Relaxed structures from a DFT study of In on As's site near the interface of HfO2 on In-terminated InAs(001)

They can include metastable forms and reference structures, such as a clean host or a free molecule. Learned potentials proposed many of the starting structures, and made any amorphous part.

A periodic cell (As39H2Hf42In49O95, charge -1, net moment 1 μB), relaxed in r2SCAN:
227
Lattice="12.2171 0 0 0 12.2171 0 -0.5656 0.4822 28.2393" pbc="T T T"
O 0.969 0.714 0.044
In 5.716 3.408 0.141
In 12.182 2.705 0.322
In 8.582 6.972 0.38
In 9.32 11.928 0.458
In 2.889 0.059 0.846
In 2.78 6.519 0.757
As 10.719 7.969 1.583
In 7.403 4.875 1.678
As 1.258 4.627 1.768
As 7.386 10.807 1.812
As 4.592 1.646 1.946
As 10.433 1.602 1.891
As 4.544 8.05 1.861
As 1.307 10.634 2.061
In 11.901 6.217 3.215
In 9.082 9.282 3.228
In 2.943 3.187 3.281
In 12.034 0.103 3.408
In 8.845 3.24 3.365
In 5.982 0.108 3.482
In 5.872 6.432 3.501
In 2.911 9.251 3.555
As 1.382 1.689 4.856
As 10.499 4.687 4.874
As 4.361 4.76 4.9
As 1.295 7.634 4.869
As 7.556 7.863 4.915
As 10.475 10.811 4.91
As 7.498 1.634 4.993
As 4.453 10.813 5.016
In 2.867 0.161 6.417
In 5.914 3.21 6.395
In 12.078 3.206 6.387
In 9.001 6.231 6.398
In 12.043 9.253 6.364
In 2.815 6.209 6.471
In 6.003 9.31 6.503
In 8.998 12.313 6.49
As 4.362 1.712 7.949
As 10.565 1.657 7.927
As 7.423 4.757 7.928
As 4.402 7.756 7.934
As 10.518 7.757 7.939
As 1.373 10.775 7.902
As 1.296 4.726 8.028
As 7.506 10.808 8.071
In 9.014 3.228 9.364
In -0.167 12.28 9.416
In 5.876 12.371 9.437
In 2.852 3.217 9.51
In 5.898 6.261 9.491
In 12.016 6.305 9.541
In 9.031 9.216 9.548
In 2.898 9.278 9.476
As 7.467 1.71 10.838
As 1.286 1.642 10.943
As 4.319 4.814 11.043
As 10.416 4.783 10.994
As 10.666 10.687 11.018
As 4.433 10.793 10.997
As 7.419 7.747 11.075
As 1.347 7.829 11.084
In 8.948 12.239 12.203
In 6.006 3.299 12.345
In 11.932 3.178 12.403
In 2.842 12.335 12.404
In 8.926 6.251 12.641
In 5.973 9.339 12.63
In 2.802 6.319 12.671
In -0.006 9.351 12.802
As 4.509 1.664 13.688
As 10.216 1.681 13.74
As 1.247 4.576 14.035
As 7.746 10.779 13.969
As 7.336 4.689 14.165
As 10.579 7.649 14.187
As 4.295 7.955 14.192
As 1.516 11.065 14.267
In 6.02 12.346 15.126
In 3.102 3.161 15.248
In 11.809 0.43 15.319
In 8.517 2.719 15.504
In 11.526 5.538 15.516
In 5.592 6.105 15.508
In 9.428 9.391 15.778
In 3.227 9.726 15.952
O 11.067 10.79 16.031
O 10.069 4.138 16.123
O 3.908 4.918 16.067
O 5.149 10.81 16.222
O 6.684 1.698 16.448
O 2.722 1.704 16.614
O -0.151 2.01 16.776
H 8.164 9.323 16.949
O 9.42 1.699 17.182
O 1.556 9.25 17.306
O 10.868 8.365 17.55
O 8.416 6.547 17.643
O 11.779 5.379 17.683
O 5.601 6.35 17.656
Hf -0.265 10.127 17.732
Hf 10.699 3.231 17.825
O 4.119 9.058 17.812
Hf 1.442 1.699 18.021
Hf 3.854 5.3 18.079
Hf 5.668 10.373 18.177
Hf 5.826 1.828 18.277
O 4.683 3.373 18.289
O 0.775 11.945 18.266
Hf 10.223 6.724 18.489
O 7.517 11.409 18.517
O 4.893 12.297 18.486
O 2.263 3.927 18.55
O 10.107 10.903 18.596
O 2.277 6.55 18.687
Hf 9.068 0.504 18.798
Hf 7.066 6.817 18.997
O 6.892 8.895 19.001
O 9.737 4.608 19.141
Hf 2.565 8.679 19.085
O 0.097 3.097 19.19
O 7.542 2.039 19.267
Hf 0.75 5.174 19.438
O 10.017 2.136 19.637
O 2.584 1.292 19.669
O 0.45 9.619 19.665
Hf 8.626 9.97 19.713
O 2.882 10.603 19.738
O 9.012 7.79 19.842
O 11.743 6.881 19.956
O 4.343 5.118 20.053
O 7.217 5.082 20.059
Hf 3.438 3.228 20.245
O 4.322 7.919 20.179
O 5.313 10.465 20.235
Hf 8.453 3.517 20.32
O 5.024 1.912 20.414
Hf 1.206 11.505 20.4
Hf 4.218 12.14 20.452
O 11.719 12.537 20.55
O 8.988 11.861 20.728
O 2.121 4.941 20.986
Hf 11.529 2.393 21.093
O 1.825 7.871 21.112
O 10.211 9.551 21.22
Hf -0.075 8.429 21.267
O -0.306 4.554 21.367
Hf 3.452 6.524 21.422
O 6.861 7.313 21.451
Hf 5.604 8.92 21.49
O 7.66 9.779 21.671
O 1.24 2.539 21.783
O 2.627 12.177 21.816
O 5.792 12.361 21.879
O 6.957 3.304 22.013
O 9.716 3.253 21.974
O 8.858 5.864 22.023
Hf 8.863 7.97 21.994
Hf 10.558 11.532 22.075
O 0.388 10.457 22.15
O 3.721 2.945 22.277
Hf 6.882 5.318 22.329
O 4.977 5.624 22.513
Hf 5.494 1.974 22.584
O 10.839 7.456 22.626
O 11.186 1.187 22.688
Hf 10.546 5.116 22.795
O 4.212 8.078 22.767
Hf 1.391 4.494 22.875
Hf 7.147 11.44 23.149
Hf 2.294 1.462 23.216
O 5.588 10.115 23.226
O 2.726 5.882 23.33
O 9.025 12.298 23.372
O 0.068 5.669 23.816
O 8.594 8.104 23.941
O 4.075 1.059 24.046
Hf 9.837 1.966 23.974
O 10.826 10.656 24.026
O 6.688 1.084 24.067
O 11.105 3.532 24.103
O 0.973 0.42 24.31
O 1.847 3.17 24.285
O 6.801 5.381 24.332
Hf 4.536 6.151 24.448
Hf 0.707 10.592 24.359
Hf 4.249 9.273 24.547
O 9.815 5.76 24.641
O 0.364 8.583 24.674
O 2.726 10.593 24.684
O 8.383 3.065 24.823
Hf 10.569 7.835 24.797
O 7.764 10.581 24.937
O 5.739 7.835 25.066
O 3.18 7.664 25.254
O 10.637 0.962 25.515
O 4.115 4.592 25.523
Hf 11.535 4.819 25.72
Hf 7.466 8.619 25.691
Hf 9.61 11.231 25.662
Hf 7.011 1.868 25.934
Hf 8.239 4.903 25.888
O 9.716 9.169 26.021
O 5.033 10.464 26.028
Hf 3.911 12.282 25.974
Hf 1.335 7.366 26.079
O 1.327 5.34 26.171
O 11.503 6.836 26.247
Hf 0.348 0.98 26.291
Hf 2.474 3.654 26.261
O 0.215 11.097 26.313
O 2.4 1.44 26.365
O 8.12 6.834 26.53
O 5.269 1.3 26.639
O 0.222 3.112 26.566
O 8.223 0.53 26.652
O 6.918 3.671 26.892
O 9.979 4.378 26.931
H 2.91 6.656 27.412
O 6.97 9.043 27.604
O 1.038 8.441 27.726
O 10.1 11.206 27.668
O 3.512 11.531 27.845
O 3.123 3.877 28.048
In -0.411 9.993 28.182
In 5.209 10.174 28.203

A periodic cell (As39H2Hf42In49O95), relaxed in r2SCAN:
227
Lattice="12.2171 0 0 0 12.2171 0 -0.5656 0.4822 28.2393" pbc="T T T"
O 0.862 0.735 0.04
In 5.673 3.407 0.079
In 12.028 2.753 0.244
In 8.572 7.03 0.386
In 9.307 11.939 0.458
In 2.869 0.134 0.731
In 2.743 6.47 0.748
In 7.367 4.881 1.625
As 10.728 7.975 1.577
As 1.191 4.611 1.736
As 4.553 7.999 1.818
As 7.38 10.809 1.816
As 4.592 1.649 1.908
As 10.368 1.641 1.905
As 1.337 10.681 2.002
In 2.905 3.176 3.203
In 11.89 6.215 3.212
In 9.104 9.307 3.206
In 12.034 0.123 3.377
In 8.779 3.261 3.43
In 5.952 0.104 3.463
In 2.895 9.256 3.52
In 5.733 6.603 3.684
As 1.385 1.694 4.833
As 1.294 7.637 4.845
As 4.359 4.719 4.859
As 10.491 4.689 4.874
As 7.607 7.875 4.923
As 10.491 10.822 4.893
As 7.462 1.61 5.003
As 4.442 10.798 4.995
In 2.859 0.155 6.401
In 5.912 3.198 6.419
In 12.077 3.196 6.378
In 9.015 6.211 6.432
In 12.049 9.256 6.358
In 2.818 6.218 6.453
In 5.995 9.323 6.51
In 9.008 12.313 6.484
As 4.347 1.702 7.944
As 10.565 1.658 7.922
As 7.413 4.754 7.937
As 4.403 7.753 7.924
As 10.527 7.763 7.936
As 1.372 10.777 7.895
As 1.304 4.724 8.003
As 7.516 10.807 8.062
In 9.015 3.224 9.37
In -0.168 12.279 9.416
In 5.876 12.368 9.433
In 2.847 3.216 9.51
In -0.189 6.304 9.535
In 5.893 6.264 9.501
In 2.896 9.279 9.473
In 9.034 9.214 9.553
As 7.466 1.705 10.834
As 1.284 1.642 10.94
As 4.314 4.811 11.04
As 10.423 4.784 10.985
As 10.667 10.687 11.016
As 4.435 10.791 10.99
As 7.421 7.748 11.074
As 1.351 7.829 11.079
In 8.95 12.239 12.206
In 6.005 3.296 12.343
In 11.933 3.179 12.405
In 2.842 12.335 12.4
In 8.931 6.251 12.639
In 5.974 9.339 12.632
In 2.801 6.319 12.674
In -0.004 9.35 12.803
As 4.507 1.664 13.686
As 10.216 1.683 13.739
As 1.249 4.577 14.035
As 7.745 10.781 13.969
As 7.337 4.689 14.157
As 10.581 7.65 14.186
As 4.297 7.954 14.192
As 1.517 11.066 14.264
In 6.018 12.349 15.125
In 3.105 3.164 15.249
In 11.81 0.432 15.319
In 8.52 2.724 15.504
In 11.529 5.541 15.518
In 5.595 6.104 15.508
In 9.428 9.394 15.777
In 3.229 9.727 15.952
O 11.071 10.79 16.03
O 10.073 4.141 16.124
O 3.911 4.918 16.072
O 5.149 10.812 16.222
O 6.683 1.703 16.445
O 2.732 1.709 16.621
O -0.148 2.01 16.778
H 8.166 9.321 16.949
O 9.422 1.703 17.18
O 1.561 9.252 17.307
O 8.419 6.548 17.646
O 10.871 8.366 17.553
O 11.781 5.379 17.687
O 5.608 6.35 17.657
Hf -0.263 10.126 17.73
Hf 10.703 3.233 17.824
O 4.123 9.057 17.813
Hf 1.447 1.701 18.023
Hf 3.86 5.306 18.083
Hf 5.672 10.375 18.177
Hf 5.827 1.831 18.273
O 4.687 3.379 18.301
O 0.78 11.947 18.269
Hf 10.226 6.724 18.49
O 7.521 11.408 18.514
O 4.897 12.3 18.487
O 2.269 3.931 18.558
O 10.111 10.905 18.595
O 2.28 6.552 18.689
Hf 9.07 0.505 18.792
Hf 7.07 6.819 18.999
O 6.893 8.895 19.007
O 9.736 4.606 19.143
Hf 2.57 8.68 19.084
O 0.1 3.099 19.192
O 7.543 2.04 19.265
Hf 0.756 5.176 19.439
O 10.019 2.135 19.637
O 2.585 1.292 19.674
O 0.454 9.622 19.666
Hf 8.63 9.973 19.71
O 2.888 10.603 19.741
O 9.015 7.789 19.848
O 11.745 6.881 19.96
O 4.348 5.126 20.064
O 7.22 5.085 20.073
Hf 3.446 3.233 20.244
O 4.325 7.918 20.182
O 5.321 10.471 20.237
Hf 8.454 3.516 20.317
O 5.028 1.914 20.42
Hf 1.21 11.508 20.392
Hf 4.222 12.142 20.451
O 11.721 12.539 20.553
O 8.989 11.862 20.724
O 2.124 4.947 20.995
Hf 11.529 2.393 21.09
O 1.828 7.87 21.117
O 10.215 9.553 21.221
Hf -0.07 8.43 21.264
O -0.305 4.554 21.371
Hf 3.456 6.529 21.432
O 6.864 7.316 21.459
Hf 5.607 8.924 21.488
O 7.665 9.782 21.676
O 1.24 2.546 21.785
O 2.63 12.175 21.819
O 5.788 12.365 21.891
O 6.958 3.307 22.022
O 9.713 3.251 21.977
O 8.86 5.87 22.037
Hf 8.866 7.975 21.993
Hf 10.558 11.534 22.069
O 0.389 10.465 22.154
O 3.721 2.948 22.282
Hf 6.885 5.322 22.329
O 4.984 5.635 22.537
Hf 5.494 1.981 22.587
O 10.842 7.46 22.631
O 11.195 1.188 22.694
Hf 10.551 5.121 22.792
O 4.206 8.091 22.767
Hf 1.399 4.49 22.878
Hf 7.148 11.443 23.146
Hf 2.292 1.462 23.202
O 5.595 10.115 23.225
O 2.733 5.876 23.349
O 9.022 12.307 23.364
O 0.073 5.672 23.812
O 8.6 8.099 23.949
Hf 9.826 1.975 23.955
O 10.823 10.659 24.026
O 4.063 1.068 24.063
O 6.686 1.091 24.078
O 11.101 3.538 24.102
O 0.991 0.434 24.332
O 1.861 3.166 24.294
O 6.82 5.375 24.348
Hf 0.707 10.604 24.349
Hf 4.531 6.149 24.47
Hf 4.251 9.279 24.54
O 9.822 5.762 24.657
O 0.373 8.596 24.674
O 2.723 10.593 24.691
O 8.388 3.069 24.845
Hf 10.579 7.847 24.794
O 7.77 10.58 24.934
O 5.742 7.837 25.065
O 3.19 7.669 25.264
O 10.615 0.972 25.511
O 4.128 4.595 25.573
Hf 11.555 4.833 25.704
Hf 7.473 8.619 25.676
Hf 9.609 11.235 25.663
Hf 7.008 1.879 25.942
Hf 8.241 4.916 25.878
O 9.721 9.171 26.027
O 5.045 10.492 26.008
Hf 3.912 12.291 25.965
Hf 1.341 7.384 26.077
O 1.338 5.355 26.155
O 11.512 6.846 26.244
Hf 0.313 0.99 26.292
Hf 2.456 3.655 26.271
O 0.189 11.104 26.307
O 2.387 1.423 26.459
O 0.233 3.127 26.547
O 5.251 1.341 26.642
O 8.109 6.832 26.559
O 8.203 0.528 26.657
O 6.942 3.687 26.928
O 10.015 4.367 26.962
H 2.913 6.671 27.41
O 6.972 9.07 27.591
O 1.044 8.445 27.734
O 10.083 11.211 27.675
O 3.527 11.518 27.842
O 3.066 3.907 28.074
In -0.414 10.001 28.165
In 5.232 10.214 28.179

A periodic cell (As39H2Hf42In49O95, charge +2), relaxed in r2SCAN:
227
Lattice="12.2171 0 0 0 12.2171 0 -0.5656 0.4822 28.2393" pbc="T T T"
O 0.855 0.763 0.044
In 12.01 2.77 0.234
In 8.611 7.096 0.32
In 9.318 11.886 0.443
In 2.88 0.184 0.674
In 2.753 6.492 0.723
As 10.743 7.97 1.589
As 1.196 4.626 1.694
As 4.531 8.036 1.794
As 7.397 10.766 1.799
As 10.402 1.572 1.879
In 7.689 4.99 1.904
As 4.604 1.656 2.03
As 1.375 10.711 1.974
In 2.867 3.268 3.234
In 11.909 6.2 3.218
In 9.116 9.284 3.232
In 12.061 0.091 3.384
In 8.862 3.004 3.514
In 2.872 9.257 3.513
In 6.017 12.234 3.482
In 5.645 6.604 3.643
As 1.407 1.681 4.811
As 10.472 4.66 4.839
As 1.288 7.631 4.841
As 4.353 4.726 4.883
As 7.593 7.798 4.865
As 10.501 10.809 4.894
As 4.43 10.782 4.984
As 7.421 1.538 5.081
In 2.865 0.149 6.414
In 12.082 3.17 6.37
In 9.007 6.18 6.432
In 12.045 9.24 6.372
In 5.894 3.2 6.459
In 2.797 6.221 6.479
In 5.988 9.281 6.485
In 9.026 12.26 6.53
As 10.571 1.646 7.919
As 7.415 4.742 7.946
As 4.4 7.742 7.922
As 10.517 7.74 7.924
As 1.373 10.766 7.888
As 4.34 1.689 7.957
As 1.285 4.707 7.996
As 7.502 10.755 8.055
In 9.019 3.207 9.381
In -0.163 12.265 9.422
In 5.875 12.341 9.434
In 2.833 3.207 9.52
In 5.887 6.254 9.512
In 12.014 6.289 9.54
In 2.893 9.272 9.48
In 9.03 9.184 9.562
As 7.466 1.681 10.826
As 1.276 1.632 10.943
As 4.304 4.803 11.037
As 10.415 4.774 10.988
As 10.663 10.672 11.006
As 4.431 10.779 10.992
As 7.414 7.733 11.08
As 1.342 7.818 11.07
In 8.953 12.224 12.208
In 6.001 3.282 12.331
In 11.925 3.17 12.409
In 2.838 12.326 12.402
In 8.924 6.241 12.648
In 5.967 9.326 12.638
In 2.791 6.314 12.675
In -0.01 9.337 12.804
As 4.502 1.658 13.678
As 10.207 1.677 13.739
As 1.241 4.57 14.03
As 7.736 10.774 13.967
As 7.329 4.675 14.148
As 10.571 7.649 14.191
As 4.286 7.949 14.191
As 1.506 11.06 14.261
In 6.015 12.35 15.121
In 3.101 3.159 15.239
In 11.803 0.433 15.32
In 8.514 2.72 15.505
In 11.522 5.535 15.511
In 5.588 6.095 15.497
In 9.415 9.406 15.768
In 3.225 9.732 15.946
O 11.056 10.799 16.038
O 10.065 4.139 16.127
O 3.905 4.912 16.069
O 5.149 10.814 16.22
O 6.68 1.704 16.445
O 2.73 1.711 16.618
O -0.156 2.015 16.783
H 8.185 9.341 16.977
O 9.412 1.704 17.194
O 1.554 9.263 17.309
O 8.416 6.549 17.645
O 10.864 8.38 17.568
O 11.773 5.384 17.686
O 5.603 6.344 17.651
Hf -0.27 10.135 17.731
Hf 10.694 3.235 17.826
O 4.117 9.067 17.812
Hf 1.445 1.713 18.016
Hf 3.856 5.304 18.074
Hf 5.671 10.378 18.169
Hf 5.825 1.837 18.268
O 4.676 3.378 18.306
O 0.776 11.958 18.275
Hf 10.223 6.729 18.483
O 7.519 11.41 18.526
O 4.896 12.305 18.487
O 2.26 3.929 18.555
O 10.112 10.928 18.62
O 2.277 6.552 18.691
Hf 9.061 0.516 18.805
Hf 7.061 6.817 18.99
O 6.886 8.892 19.008
Hf 2.563 8.689 19.074
O 0.09 3.109 19.202
O 9.729 4.61 19.152
O 7.533 2.051 19.276
Hf 0.752 5.186 19.428
O 2.567 1.284 19.68
O 10.01 2.141 19.654
O 0.448 9.641 19.671
Hf 8.631 9.972 19.697
O 9.013 7.792 19.848
O 2.888 10.602 19.756
O 11.742 6.885 19.961
O 4.337 5.125 20.064
O 7.207 5.089 20.085
Hf 3.436 3.241 20.239
O 4.327 7.913 20.171
O 5.325 10.477 20.236
Hf 8.45 3.525 20.323
O 5.015 1.922 20.427
Hf 1.216 11.534 20.377
Hf 4.222 12.144 20.446
O 11.707 12.544 20.562
O 8.958 11.86 20.763
O 2.111 4.95 20.995
Hf 11.526 2.402 21.091
O 1.825 7.879 21.106
O 10.215 9.558 21.23
Hf -0.071 8.437 21.251
O -0.316 4.561 21.394
Hf 3.441 6.535 21.413
O 6.864 7.318 21.464
Hf 5.599 8.919 21.468
O 7.665 9.771 21.666
O 1.237 2.56 21.789
O 2.637 12.189 21.831
O 5.795 12.378 21.881
O 9.708 3.246 22.001
O 6.956 3.313 22.039
O 8.856 5.863 22.041
Hf 8.867 7.968 21.975
Hf 10.568 11.539 22.062
O 0.399 10.485 22.16
O 3.717 2.959 22.288
Hf 6.877 5.332 22.328
O 4.978 5.666 22.537
Hf 5.492 1.997 22.574
O 10.84 7.456 22.632
O 11.215 1.194 22.712
Hf 10.545 5.128 22.804
O 4.184 8.123 22.756
Hf 1.385 4.505 22.879
Hf 7.18 11.426 23.053
Hf 2.301 1.486 23.188
O 5.606 10.13 23.208
O 2.707 5.908 23.335
O 9.038 12.309 23.397
O 0.062 5.685 23.84
Hf 9.841 1.986 23.941
O 8.597 8.084 23.94
O 10.845 10.666 24.03
O 4.068 1.094 24.091
O 6.69 1.087 24.067
O 11.093 3.554 24.128
O 1.854 3.181 24.306
Hf 0.72 10.629 24.333
O 1.02 0.462 24.355
O 6.838 5.355 24.361
Hf 4.49 6.17 24.449
Hf 4.261 9.298 24.512
O 9.795 5.76 24.687
O 0.378 8.625 24.672
O 2.754 10.655 24.733
Hf 10.582 7.861 24.779
O 8.402 3.061 24.922
O 7.77 10.579 24.879
O 5.73 7.857 25.044
O 3.176 7.706 25.249
O 10.613 0.984 25.517
O 4.096 4.576 25.473
Hf 7.466 8.645 25.619
Hf 9.602 11.234 25.62
Hf 11.541 4.854 25.723
Hf 7.056 1.838 25.882
Hf 8.225 4.939 25.889
Hf 3.874 12.268 25.92
O 9.697 9.173 26.006
O 5.068 10.535 25.99
Hf 1.335 7.412 26.068
O 1.328 5.382 26.194
O 11.504 6.873 26.242
Hf 0.304 1.01 26.285
Hf 2.445 3.701 26.257
O 0.224 11.129 26.306
O 2.403 1.437 26.523
O 8.184 0.478 26.644
O 0.234 3.149 26.552
O 8.07 6.838 26.562
O 5.242 1.426 26.671
O 6.897 3.651 27.031
O 10.005 4.389 26.998
H 2.927 6.699 27.389
O 6.98 9.094 27.559
O 10.099 11.199 27.645
O 1.043 8.466 27.728
O 3.575 11.563 27.841
O 3.269 3.929 28.004
In 5.12 3.094 28.078
In -0.387 10.034 28.142
In 5.238 10.22 28.153

A periodic cell (As39H2Hf42In49O95, charge +3, net moment 1 μB), relaxed in r2SCAN:
227
Lattice="12.2171 0 0 0 12.2171 0 -0.5656 0.4822 28.2393" pbc="T T T"
In 11.794 3.174 0.301
In 9.337 11.792 0.471
In 2.728 6.725 0.749
In 2.917 12.131 0.874
As 1.284 4.722 1.71
As 10.609 1.442 1.798
As 4.63 8.104 1.782
As 7.384 10.771 1.833
As 4.573 1.601 2.008
As 10.151 7.329 2.061
In 8.277 5.437 2.232
As 1.371 10.513 2.251
In 2.91 3.248 3.255
In 9.105 2.949 3.384
In 5.835 6.405 3.394
In 8.873 9.231 3.43
In 6.032 0.061 3.528
In 12.114 6.07 3.467
In 12.127 12.271 3.514
In 3.088 9.179 3.654
As 4.386 4.757 4.841
As 1.419 1.718 4.865
As 10.461 10.773 4.895
As 7.513 1.642 4.984
As 10.489 4.627 4.955
As 1.37 7.667 4.953
As 7.407 7.77 5.034
As 4.496 10.835 5.085
In 5.919 3.23 6.407
In 12.037 9.264 6.418
In 2.874 0.179 6.467
In -0.124 3.144 6.488
In 2.863 6.171 6.515
In 8.978 6.212 6.485
In 9.009 12.281 6.509
In 5.956 9.295 6.636
As 1.377 10.781 7.915
As 10.552 1.611 7.959
As 4.39 1.72 7.952
As 1.316 4.71 8.041
As 7.411 4.728 7.969
As 4.372 7.729 8.004
As 10.527 7.744 7.95
As 7.52 10.804 8.095
In 9.013 3.2 9.405
In 2.868 3.203 9.54
In 5.9 6.247 9.545
In 2.869 9.27 9.525
In -0.164 12.253 9.461
In 5.883 12.368 9.465
In -0.192 6.29 9.565
In 9.043 9.206 9.58
As 1.29 1.633 10.945
As 7.469 1.69 10.865
As 10.417 4.773 10.994
As 10.671 10.666 11.044
As 4.434 10.784 10.997
As 4.312 4.804 11.063
As 7.426 7.744 11.086
As 1.327 7.822 11.106
In 8.962 12.227 12.226
In 11.934 3.17 12.403
In 6.006 3.292 12.355
In 2.84 12.322 12.405
In 5.963 9.322 12.639
In 8.933 6.25 12.651
In 2.791 6.315 12.684
In -0.012 9.335 12.845
As 4.501 1.657 13.674
As 10.21 1.692 13.741
As 1.244 4.569 14.028
As 7.718 10.782 13.972
As 7.324 4.698 14.156
As 10.561 7.652 14.206
As 4.284 7.949 14.193
As 1.51 11.069 14.266
In 5.999 12.356 15.128
In 3.1 3.156 15.228
In 11.804 0.437 15.31
In 8.502 2.742 15.491
In 11.524 5.532 15.495
In 5.573 6.096 15.506
In 9.381 9.435 15.736
In 3.219 9.73 15.934
O 11.054 10.79 16
O 10.062 4.148 16.118
O 3.905 4.894 16.084
O 5.132 10.82 16.226
O 6.658 1.709 16.451
O 2.744 1.715 16.62
O -0.161 2.013 16.782
H 8.231 9.336 17.021
O 9.393 1.724 17.172
O 1.55 9.249 17.288
O 8.394 6.534 17.617
O 10.864 8.376 17.574
O 11.765 5.37 17.673
O 5.583 6.334 17.659
Hf -0.277 10.126 17.693
Hf 10.685 3.237 17.813
O 4.107 9.059 17.806
Hf 1.446 1.719 18.004
Hf 3.854 5.277 18.087
Hf 5.645 10.376 18.17
O 0.785 11.952 18.245
Hf 5.803 1.821 18.266
O 4.662 3.361 18.345
Hf 10.206 6.713 18.444
O 7.498 11.409 18.482
O 4.872 12.297 18.512
O 2.251 3.906 18.569
O 10.103 10.945 18.566
O 2.272 6.533 18.692
Hf 9.038 0.52 18.764
Hf 7.052 6.813 18.974
O 6.87 8.886 18.98
O 9.704 4.604 19.143
Hf 2.55 8.683 19.056
O 0.075 3.111 19.197
O 7.508 2.043 19.275
Hf 0.743 5.181 19.411
O 9.99 2.135 19.645
O 0.449 9.643 19.631
Hf 8.626 9.964 19.628
O 2.542 1.253 19.683
O 8.989 7.762 19.817
O 2.892 10.58 19.774
O 11.723 6.865 19.93
O 4.311 5.104 20.093
O 7.178 5.084 20.085
O 4.317 7.901 20.172
Hf 3.406 3.226 20.274
Hf 8.426 3.52 20.308
O 5.332 10.472 20.255
Hf 1.22 11.55 20.326
O 4.987 1.905 20.474
Hf 4.217 12.131 20.473
O 11.702 12.552 20.525
O 8.94 11.843 20.696
O 2.079 4.947 21.001
Hf 11.52 2.388 21.07
O 1.798 7.872 21.078
O 10.204 9.545 21.145
Hf -0.099 8.429 21.184
O -0.339 4.546 21.403
Hf 3.404 6.537 21.402
O 6.849 7.32 21.451
Hf 5.581 8.911 21.474
O 7.665 9.77 21.64
O 1.251 2.56 21.768
O 2.619 12.191 21.842
Hf 8.848 7.972 21.923
O 5.768 12.35 21.94
O 9.682 3.233 21.997
O 8.823 5.853 22.037
Hf 10.531 11.539 21.984
O 6.94 3.316 22.057
O 0.376 10.482 22.104
O 3.708 2.972 22.338
Hf 6.845 5.335 22.31
Hf 5.486 1.983 22.609
O 4.955 5.718 22.552
O 10.815 7.432 22.571
O 11.207 1.188 22.691
O 4.113 8.163 22.747
Hf 10.503 5.101 22.785
Hf 1.338 4.499 22.878
Hf 7.196 11.399 23.06
Hf 2.301 1.493 23.189
O 2.658 5.904 23.329
O 5.669 10.045 23.277
O 9.025 12.34 23.294
O 0.007 5.696 23.843
Hf 9.782 1.986 23.881
O 8.599 8.084 23.905
O 10.74 10.559 23.886
O 4.079 1.065 24.078
O 6.733 1.11 24.108
O 11.087 3.53 24.126
Hf 0.658 10.583 24.21
O 1.004 0.416 24.305
O 1.727 3.166 24.334
O 6.842 5.388 24.364
Hf 4.411 6.171 24.447
Hf 4.179 9.3 24.508
O 0.358 8.584 24.617
O 9.778 5.74 24.677
Hf 10.591 7.785 24.684
O 2.662 10.62 24.773
O 7.887 10.575 24.835
O 8.453 3.094 24.993
O 5.619 7.825 25.088
O 3.1 7.695 25.246
O 4.079 4.538 25.434
O 10.586 0.981 25.462
Hf 7.371 8.637 25.489
Hf 9.74 11.217 25.598
Hf 11.534 4.819 25.701
Hf 7.14 1.826 25.928
Hf 8.159 5.041 25.904
Hf 3.898 12.32 25.941
O 9.745 9.096 25.993
O 5.06 10.531 25.954
O -0.185 11.094 26.032
Hf 0.339 1.09 26.149
Hf 1.274 7.425 26.088
O 1.283 5.356 26.194
O 11.472 6.856 26.231
Hf 2.467 3.706 26.273
O 2.434 1.52 26.381
O 8.104 6.957 26.561
O 5.302 1.398 26.695
O 8.293 12.658 26.683
O 0.142 3.089 26.753
O 6.892 3.656 27.027
O 9.989 4.526 27.048
H 2.785 6.729 27.41
O 7.2 9.341 27.403
O 0.991 8.618 27.684
O 10.005 10.807 27.824
O 3.587 11.535 27.83
In 9.096 8.588 27.943
O 3.31 3.963 27.997
O 0.513 12.659 27.995
In 5.141 3.098 28.095
In 5.336 10.225 28.09
In -0.049 10.493 28.069
